Calculations on a Zn atom (bonded to 4 O at 1.90 to 2.05 Å; 2.4 Å from the defect's centre; 3.8 Å into the amorphous InGaZnO4 from the interface) at interstitial H (charge +1; 6.0 Å into the amorphous InGaZnO4 from the interface) in a stack of amorphous SiO2 on amorphous InGaZnO4 with PBEsol ΔSCF on HSE06 geometries (remark: atoms' shifts narrowly missed their lab check; one small model of the interface) yield a ΔBE(Zn 2p) vs. the interior mean of defect-free amorphous InGaZnO4 of 0.36 eV, a Zn 2p core-level shift in the initial-state approximation, relative to the average for atoms inside the amorphous InGaZnO4 in the absence of the defect of 0.39 eV and a final-state contribution to the Zn 2p core-level shift relative to the mean line inside defect-free amorphous InGaZnO4 of -0.03 eV.